formula, symmetry, case, theory, result
ε-tantalum(III) nitride, P-62m, at 8 gigapascals, HSE, density of states within about 0.2 eV of the Fermi level 0.065 states/eV per atom
Zn3RuCa2, R-3m, -, HSE, density of states within about 0.2 eV of the Fermi level 0.364 states/eV per atom; shear modulus (Hill average) 28.37 GPa; Young's modulus (Hill average) 75.11 GPa; elastic constant C11 104.5 GPa; elastic constant C12 39.25 GPa; elastic constant C13 60.61 GPa
KSmSe2, R-3m, at 1 GPa, PBEsol+SOC, "density of states within about 0.2 eV of the Fermi level 2.059 states/eV per atom; largest spin moment on one atom 5.148 μB; largest orbital moment on one atom, in size 1.980 μB"
HfIn2Tl, I-4m2, -, r²SCAN, density of states within about 0.2 eV of the Fermi level 0.332 states/eV per atom; mean Fermi velocity 7.391 10⁵ m/s